Calculated properties

## aqueous [Sr(C5H7O2)(OH)(H2O)5], distorted dodecahedral, singlet, ligand bound by 2 carbonyl O; ligand, in any protonation state: acetylacetonate
ωB97M-V/SMD//B3LYP-D4 with no outer waters results
intrinsic atomic orbital charge on Sr: 1.78 e
intrinsic atomic orbital charge on the acetylacetonate ligand: -0.87 e
mean intrinsic atomic orbital charge per water ligand: -0.02 e
intrinsic atomic orbital charge on the hydroxide ligand: -0.80 e
intrinsic atomic orbital charge on the most positive H: 0.423 e

## hydrogen interstitial close to the amorphous La<sub>2</sub>O<sub>3</sub>/amorphous SiO<sub>2</sub> interface, 1.6 Å into the amorphous La2O3 from interface 2, bonded to 1 La + 1 O at charge +1, bonded to 4 La at charge -1
TASK results
remark: one site in one model; a metastable level in HSE06; the H stays a proton, with its electrons on the stack's own atoms; the same calculation in HSE06 missed its lab check
transition level above valence band of amorphous La2O3 (+1/0): 3.90 eV

## Ni<sub>2</sub>Al<sub>3</sub> (P-3m1), vacancy-assisted tungsten migration, on Ni's site, paired with a vacancy of Ni, rich limits set by the pure elements or spontaneous vacancies, ignoring other compounds
optB86b-vdW on r2SCAN geometries results
remark: the same calculation in r2SCAN missed its lab check; an upper bound; diffusion in real samples may be far faster
activation energy of diffusion with equilibrium vacancies (Ni-rich): 3.51 eV
activation energy of diffusion with equilibrium vacancies (Al-rich): 1.96 eV

## an O vacancy with added NH near the interface of amorphous HfO2 on amorphous In2O3, 2.4 Å into the amorphous In2O3 from interface 1
DFT-HSE06 results
remark: one site in one model; the glass itself may hold the carrier; the passivant doesn't stay bonded at the defect; includes a wider rearrangement of the stack; this method missed its lab check
transition level above valence band of amorphous In2O3 (+3/+2): 1.74 eV
transition level above valence band of amorphous In2O3 (+2/0): 1.80 eV

## clean Si(001)-2x1 surface whose first and second atomic layers are Ge, neutral Pb atom on Si's site, 2.36 nm² cell
HSE06-D3(BJ)//r2SCAN+rVV10 results
remark: r2SCAN+rVV10 missed its lab check
segregation energy from the ninth atomic layer to the third atomic layer (between the dimer rows) (negative if favourable): -0.33 eV
segregation energy from the ninth atomic layer to the fourth atomic layer (between the dimer rows) (negative if favourable): -0.20 eV
segregation energy from the ninth atomic layer to the fourth atomic layer (under a dimer row) (negative if favourable): 0.04 eV
segregation energy from the ninth atomic layer to the sixth atomic layer (negative if favourable): -0.03 eV

## H/Si<sub>0.5</sub>Ge<sub>0.5</sub>(100)-(2×1) with two H per dimer (one on each atom), band of the antisymmetric C-H stretch of CH3 bonded to C (6 modes per cell) at the reacting site after the step Si-H* + Hf(NEtMe)4 → Si-Hf(NEtMe)3* + HNEtMe, 1.2 nm² cell
DFT-PBEsol results
remark: not checked against measurements; one random arrangement of the alloy; the product may have lower forms
infrared intensity (per cell, field normal to the surface): 24 km/mol

## amorphous multicomponent oxide with In, Ga and Zn cations in a mole ratio of 4:1:1, mean spectrum of 8 random O atoms, defect-free, quenched sample 6, 1 eV broadening, energy scale calibrated to ZnO's measured peak
r2SCAN with a full core hole results
remark: such values missed their lab check; a learned potential made the glass
onset of the O K-edge absorption (where the cross-section reaches 0.25 Mb): 531.83 eV
centroid of the O K-edge absorption (over 528 to 548 eV): 538.31 eV
peak energy of the O K-edge absorption (the only peak): 534.1 eV

## amorphous multicomponent oxide with In, Ga and Zn cations in a mole ratio of 2:1:2, O atom (bonded to 2 In and 1 Ga; 3.02 Å from the defect) at an O vacancy holding one H (charge -1; as H on metal; the missing O was bonded to 1 In, 1 Ga and 1 Zn; nearest metals Ga at 1.8 Å, Zn at 1.9 Å, Zn at 2.5 Å, In at 2.7 Å and Ga at 3.6 Å)
HSE06 on r2SCAN geometries results
remark: such values missed their lab check; a learned potential made the glass; it may ionize in a larger cell; metals trap two of the electrons, and in HSE06 such forms are almost never as stable as charge +1
quadrupole coupling C_Q of ¹⁷O: 5.60 MHz

## reaction Ir(EtCp)(chd)* + H* → Ir(chd)* + EtCpH* on Ir(211), EtCpH: 1-ethylcyclopentadiene, chd: 1,3-cyclohexadiene
harmonic transition-state theory on rev-vdW-DF2 results
remark: this method missed its lab check on barriers; close to its periodic image, so may depend on the cell's size; a lower path, on which other bonds change too, may exist; a much lower path may exist; only an estimate, as no saddle converged
log10 of the backward rate constant in s⁻¹ (300 °C, per site at unit coverages): -14.2

## gaseous Ru(allyl)Cl(CO), name: (allyl)(carbonyl)chlororuthenium
G0W0@ωB97X-D3(BJ)//ωB97X-D3(BJ) results
remark: not checked against measurements
binding energy of occupied level 13 (counted from the highest, with levels of like energy grouped): 15.8 eV
binding energy of occupied level 14 (counted from the highest, with levels of like energy grouped): 15.9 eV
binding energy of occupied level 15 (counted from the highest, with levels of like energy grouped): 17.4 eV
binding energy of occupied level 16 (counted from the highest, with levels of like energy grouped): 18.9 eV
binding energy of occupied level 17 (counted from the highest, with levels of like energy grouped): 19.8 eV
binding energy of occupied level 18 (counted from the highest, with levels of like energy grouped): 22.7 eV

## α-Al2O3 (R-3c), Mo on Al's site, charge -1, spin 1, about C3 symmetry
r2SCAN on HSE06 geometries results
net spin on all the Al atoms: 0.04 electrons
net spin on all the Mo atoms: 1.59 electrons
net spin on all the O atoms: 0.37 electrons

## NbOI<sub>2</sub>-structured monolayer TaOF<sub>2</sub>, relaxed from a polar start
DFT-PBEsol results
remark: the same calculation in r2SCAN+rVV10 missed its lab check; it has no polar well
polar displacement of the metals along the metal-oxygen chain axis: 0.000 Å

## clean Si(100) with a buckled-dimer p(2×2) reconstruction, reaction SiH3(NiPr2) → SiH3* + NiPr2* (dissociative adsorption), 1.18 nm² cell
r2SCAN+rVV10 results
change in the cell's outward dipole (at the transition state, from the surface before the step): 0.48 e Å
Hirshfeld charge of the reacting N atom (at the transition state): -0.12 e

## antipolar orthorhombic (Pbca) ZrO2 with Y on 3.12% of the cation sites, Gd on 3.12% of the cation sites and compensating vacancies on 1.56% of the O sites, stress-free, one quasi-random Zr30YGdO63 cell
r2SCAN+rVV10 results
mean Bader charge of Y: 2.25 e
mean Bader charge of Zr: 2.69 e
mean Bader charge of Gd: 2.18 e
mean Bader charge of O: -1.35 e

## Si–O bond cleavage in SiF<sub>3</sub>-OSiH<sub>3</sub> (a cluster model of SiO<sub>2</sub>) by HF<sub>2</sub>⁻ in aqueous solution, 6 further explicit waters, etchant at 1 mol/L, associative path
ωB97M-V/SMD//B3LYP-D4 results
remark: this method missed its lab check
gas-phase electronic part of the Gibbs energy barrier at 25 °C: -2.2 kJ/mol
continuum solvation part of the Gibbs energy barrier at 25 °C: -16.3 kJ/mol
zero-point part of the Gibbs energy barrier at 25 °C: -1.4 kJ/mol
thermal enthalpy part of the Gibbs energy barrier at 25 °C: 4.7 kJ/mol
entropic (-TΔS) part of the Gibbs energy barrier at 25 °C: 44.7 kJ/mol

## aqueous [Sn(H<sub>3</sub>SiO<sub>4</sub>)<sub>2</sub>(OH)<sub>2</sub>(H<sub>2</sub>O)<sub>2</sub>] complex, octahedral, singlet, ligand bound by 2 O, protonated at O ×6; ligand, in any protonation state: silicate
B3LYP-D4/C-PCM with no outer waters results
shortest bond length from Sn to the ligand's O: 2.026 Å
longest bond length from Sn to the ligand's O: 2.034 Å
shortest bond length from Sn to hydroxide: 2.007 Å
longest bond length from Sn to hydroxide: 2.032 Å
shortest bond length from Sn to water: 2.249 Å
longest bond length from Sn to water: 2.256 Å